Calculated properties

HfTa2TiO8 in P2/m, at 7.5 GPa by HSE06 (remark: doubtful: the run may have ended in a false, metastable or unconverged electronic or spin state) => net magnetic moment μ 0.16 Bohr magnetons per atom
CuS2O7 in P-1, lattice fixed to that of CdS2O7 by HSE06 => net magnetic moment μ 0.10 Bohr magnetons per atom
wolframite-type MnMoO4 in P2/c by HSE06 (remark: not the ground state) => net magnetic moment μ 0.83 Bohr magnetons per atom
CrNi2AuN in P4/mmm by LDA (remark: not the ground state) => net magnetic moment μ 0.47 Bohr magnetons per atom
BeMnS2 in I-42d, at 1.5 GPa by r²SCAN => net magnetic moment μ 0.00 Bohr magnetons per atom
Fe5PtPdNi in Amm2, +1% biaxial (001) strain at constant perpendicular cell length by PBEsol => net magnetic moment μ 1.84 Bohr magnetons per atom
Fe6CSi2 in P-62m, spins ferromagnetic by LDA => net magnetic moment μ 1.25 Bohr magnetons per atom
BaCdMnZn2As2O2 in I4mm by PBEsol => net magnetic moment μ 0.51 Bohr magnetons per atom